DFT results

r2SCAN meta-GGA predicts that the (100) surface of Sn4GeSbI [I-4m2] (remark: perhaps lowered by a distortion) has a surface energy of 0.39 J/m2.
r2SCAN meta-GGA predicts that AgAlMg₂S₄ (102) [I4̄2m, #121] has a surface energy of 0.66 J/m2.
r2SCAN meta-GGA gives DyNiSb₂ (102) [P4/nmm, #129] (ISPIN = 1) a surface energy of 0.91 J/m2.
r2SCAN meta-GGA predicts that PtW (011) [Pmma, #51] has a surface energy of 2.68 J/m2.
r²SCAN+rVV10 gives CsS₃Sn₂Tl (110) [C2, #5] a surface energy of 0.24 J/m2.
r2SCAN meta-GGA gives NbO₆TiY (111) [P2₁/c, #14] a surface energy of 1.26 J/m2.
r²SCAN+U gives AuCuO₂Tl₂ (010) [F222, #22] a surface energy of 0.23 J/m2.
r2SCAN meta-GGA gives FOY (001) [P4/n, #85] a surface energy of 0.97 J/m2.
r²SCAN+rVV10 predicts that BiPb₂Se₄Tl (0001) [R3̄m, #166] has a surface energy of 0.35 J/m2.
r2SCAN meta-GGA predicts that LaO₆Ru₂Sr (110) [Pmn2₁, #31] has a surface energy of 1.51 J/m2.
r2SCAN meta-GGA gives SZr₉ (011) [Fddd, #70] a surface energy of 1.53 J/m2.
r2SCAN meta-GGA predicts that Pt₂Sn₂TaY (101) [I4̄2d, #122] has a surface energy of 1.80 J/m2.
r2SCAN meta-GGA predicts that CHf₄N₃ (101̄7) [R3̄m, #166] has a surface energy of 1.87 J/m2.
r2SCAN meta-GGA predicts that the (211) surface of BaInNb2O6 [Fm-3m] has a surface energy of 0.88 J/m2.
r2SCAN meta-GGA predicts that Al₃GeMgN₅ (051) [C222₁, #20] has a surface energy of 2.32 J/m2.
r2SCAN meta-GGA gives BiS₃Sc (102) [Pnma, #62] a surface energy of 0.56 J/m2.
r2SCAN meta-GGA gives the (111) surface of KBaBi [F-43m] (remark: may be polar) a surface energy of 0.30 J/m2.
r²SCAN+rVV10 gives rhombohedral AlNdO₃ (123̄2) a surface energy of 1.96 J/m2.
r²SCAN+U predicts that MnO₄Rh₂ (311) [Fd3̄m, #227] (remark: may be polar) has a surface energy of 1.75 J/m2.
r²SCAN+rVV10 gives the (10-17) surface of AgBi5Te2 [R3m] a surface energy of 0.48 J/m2.
r²SCAN+rVV10 predicts that As₃CuK₃LiSi (101̄2) [P6̄, #174] has a surface energy of 0.61 J/m2.
r²SCAN+rVV10 predicts that MoTe₄W (101̄4) [P6̄m2, #187] (remark: may be polar) has a surface energy of 0.75 J/m2.
r2SCAN meta-GGA gives O₈Pb₆Zr (001) [I4/mmm, #139] a surface energy of 0.06 J/m2.
r²SCAN+rVV10 predicts that the (11-3) surface of Rb2PrSbSe4 [P21/m] has a surface energy of 0.35 J/m2.